Calculations on Zr2PtS4Se2 in P3m1 with r2SCAN+D3(BJ) yield a hole mass (harmonic mean over directions) of 1.418 m_e.

Calculations on triclinic MgCdZn4Se4STe in P1 with LDA yield a hole mass (harmonic mean over directions) of 0.272 m_e.

Calculations on monoclinic MgZn4Se2STe2 in Cm with r²SCAN (remark: doubtful) yield a hole mass (harmonic mean over directions) of 0.325 m_e.

Calculations on monoclinic N2Se3O in Cc with LDA (remark: doubtful) yield a hole mass (harmonic mean over directions) of 3.102 m_e.

With r²SCAN, we obtain for orthorhombic Mg5Hg2S6Se in Imm2 a hole mass (harmonic mean over directions) of 0.639 m_e.

Calculations on monoclinic Tl2ThSnS4 in P2/m with vdW-DF-cx yield a hole mass (harmonic mean over directions) of 0.329 m_e.

With r²SCAN, we obtain for rhombohedral BeCd2ZnSe4 in R3m a hole mass (harmonic mean over directions) of 0.339 m_e.

Calculations on Sr3SnSe4 in Cmmm with optB88-vdW yield a hole mass (harmonic mean over directions) of 0.625 m_e.

With LDA, we obtain for cubic CsAg3Br4 in Pm-3m a hole mass (harmonic mean over directions) of 0.599 m_e, a shear modulus (Hill average) of 10.10 GPa, a Young's modulus (Hill average) of 27.85 GPa, a highest zone-centre vibration of the computed cell of 228.4 cm⁻¹, a Poisson's ratio (Hill average) of 0.378 and a longitudinal speed of sound in a polycrystal of 2.966 km/s.

With mBJ, we obtain for rhombohedral MgY2HfO6 in R-3 a hole mass (harmonic mean over directions) of 1.540 m_e.

Calculations on trigonal KAsS2 in P-3m1 with r²SCAN yield a hole mass (harmonic mean over directions) of 0.915 m_e and a median energy of the optical transitions of 3.720 eV.

Calculations on rhombohedral ZnHfS3 in R-3c with HSE yield a hole mass (harmonic mean over directions) of 0.396 m_e, a shear modulus (Hill average) of 41.23 GPa, a Young's modulus (Hill average) of 107.9 GPa, a highest zone-centre vibration of the computed cell of 396.4 cm⁻¹, a Poisson's ratio (Hill average) of 0.309 and a longitudinal speed of sound in a polycrystal of 5.264 km/s.

Calculations on monoclinic AsSeCl in P21/m with optB88-vdW yield a hole mass (harmonic mean over directions) of 1.580 m_e.

With r²SCAN, we obtain for trigonal GeAs4STe6 in P-3m1 a hole mass (harmonic mean over directions) of 0.234 m_e.

With GGA-PBEsol, we obtain for tetragonal RbCsAu4P2 in I-4m2 a hole mass (harmonic mean over directions) of 0.282 m_e, a shear modulus (Hill average) of 5.81 GPa, a Young's modulus (Hill average) of 16.55 GPa, a Poisson's ratio (Hill average) of 0.425 and a longitudinal speed of sound in a polycrystal of 2.518 km/s.

With r2SCAN-L, we obtain for tetragonal RbKH2Cl4 in I422 (remark: doubtful) a hole mass (harmonic mean over directions) of 1.548 m_e.

Calculations on orthorhombic CaMg2Se2S in Imm2 with GGA-PBEsol yield a hole mass (harmonic mean over directions) of 0.421 m_e, a shear modulus (Hill average) of 38.55 GPa, a Young's modulus (Hill average) of 95.89 GPa, a highest zone-centre vibration of the computed cell of 265.5 cm⁻¹, an energy of mixing from CaMg2S3 and CaMg2Se3 in the Immm structure of 8.918 meV/atom and a Poisson's ratio (Hill average) of 0.243.

Calculations on orthorhombic Pb3SeO4I2 in Amm2 with MS-B86bl yield a hole mass (harmonic mean over directions) of 0.836 m_e.

With WC, we obtain for CdZn4S2Te3 in R3m a hole mass (harmonic mean over directions) of 0.212 m_e.

Calculations on trigonal BaBeSbH in P3m1 with r²SCAN (remark: doubtful) yield a hole mass (harmonic mean over directions) of 0.512 m_e.

Calculations on Ca4BiS2Br in I4/mmm with GGA-PBEsol yield a hole mass (harmonic mean over directions) of 0.343 m_e, a shear modulus (Hill average) of 28.74 GPa, a Young's modulus (Hill average) of 70.91 GPa, an elastic constant C11 of 105.2 GPa, an elastic constant C12 of 16.23 GPa and an elastic constant C13 of 16.08 GPa.

With optB88-vdW, we obtain for AuN2Te in P-1 (remark: doubtful) a hole mass (harmonic mean over directions) of 1.958 m_e.

Calculations on Fr4CuBr3 in Cmmm with r²SCAN (remark: doubtful) yield a hole mass (harmonic mean over directions) of 1.898 m_e.

With GGA-PBEsol, we obtain for trigonal In5AlP4As2 in P3m1 a hole mass (harmonic mean over directions) of 0.142 m_e, a shear modulus (Hill average) of 31.52 GPa, a Young's modulus (Hill average) of 81.49 GPa, an elastic constant C11 of 111.0 GPa and an elastic constant C12 of 47.74 GPa.

Calculations on tetragonal BNbO4 in I-4 with SCAN (remark: doubtful) yield a hole mass (harmonic mean over directions) of 2.370 m_e.

With GGA-PBEsol, we obtain for rhombohedral Mg7Se3Te4 in R3m a hole mass (harmonic mean over directions) of 0.529 m_e.

Calculations on Rb2K2Au4Se3S in Imm2 with TASK yield a hole mass (harmonic mean over directions) of 1.007 m_e.

Calculations on tetragonal Cs2SrF4 in I4/mmm with LDA (VWN) (remark: doubtful) yield a hole mass (harmonic mean over directions) of 4.390 m_e.

With mBJ, we obtain for Cd2Be2S3Se in Pmm2 (remark: doubtful) a hole mass (harmonic mean over directions) of 0.856 m_e.

Calculations on tetragonal HfThF8 in I-4m2 with GGA-PBEsol (remark: doubtful) yield a hole mass (harmonic mean over directions) of 3.082 m_e.

Calculations on monoclinic BaSrPtO3 in C2/m with r²SCAN yield a hole mass (harmonic mean over directions) of 1.674 m_e.

Calculations on monoclinic Br2ICl in C2/m with r2SCAN+D3(BJ) yield a hole mass (harmonic mean over directions) of 1.317 m_e, a shear modulus (Hill average) of 5.19 GPa, a Young's modulus (Hill average) of 13.42 GPa, a highest zone-centre vibration of the computed cell of 261.5 cm⁻¹, an energy of mixing from BrCl and BrI in the Cmcm structure of -19.00 meV/atom and a Poisson's ratio (Hill average) of 0.293.